[HSE06 (partly with r²SCAN force constants) + T-matrix and Boltzmann transport] wurtzite AlN (P63mc), As on Al's site, charge -1, 1 unpaired electron, no free-carrier scattering, 1e20 defects/cm³, averaged over directions (remark: the same calculation in r2SCAN missed its lab check on dopants that give free carriers; the defect's scattering is probably a little low; leaves out scattering by the defect's spin or reorientation; from a small supercell, whose images affect the defect strongly): reduction in lattice thermal conductivity at 300 K = 69 %, increase in inverse thermal conductivity at 300 K = 6.6 m K/kW
[r²SCAN + T-matrix and Boltzmann transport] 4H-carborundum (#186), substitutional Li impurity at the C site, 4H, C(k) site, q = +1, off-center Li (vacancy-interstitial-like), no phonon-carrier scattering, n_def = 1×10²⁰ cm⁻³, orientational average (remark: this method missed its lab check on dopants that give free carriers; the defect's scattering is probably a little low): reduction in lattice thermal conductivity at 300 K = 67 %, increase in inverse thermal conductivity at 300 K = 4.8 m K/kW